At the vdW-DF2 level, tetragonal Li3O4Sb in I4/mmm, no. 139 shows an incompressibility of 76 GPa.

At the mBEEF level, monoclinic AuSb2Si4 in C2/m, no. 12 (+1% biaxial strain parallel to (001)) shows a DOS within ~0.2 eV of EF of 0.324 states/eV per atom.

At the r²SCAN level, orthorhombic CoMoRu in Amm2, no. 38 shows a lattice parameter a of 4.225 Å, a cell length b of 2.670 Å, a length of lattice vector c of 13.87 Å, a D_calc of 10.87 g/cm³, a mean nearest-neighbour (NN) spacing of 2.567 Å and a minimum distance from Mo to its nearest neighbors of 2.554 Å.

According to PBEsol, monoclinic NiSc5 in C2/m, no. 12 (P = 4 GPa) has a DOS within ~0.2 eV of EF of 1.228 states/eV per atom.

According to r2SCAN-L, CaCuO2 in P4/mmm has an average volume per atom of 11.7 Å3/atom.

At the HSE06 level, rhombohedral HgSe7Zn6 in R3m, no. 160 shows a D_calc of 5.661 g/cm³, a mean nearest-neighbour (NN) spacing of 2.478 Å, a lattice parameter a of 4.073 Å, a length of lattice vector c of 70.16 Å and a ⟨dNN⟩ (Hg site, 4-fold coordination) of 2.620 Å.

At the LDA level, B7NSb6 in I-4m2 shows a DOS within ~0.4 eV of EF of 0.068 states/eV per atom.

At the HSE06+D3(BJ) level, monoclinic C7H8N4Te in P21, no. 4 shows an average volume per atom of 11.0 Å3/atom.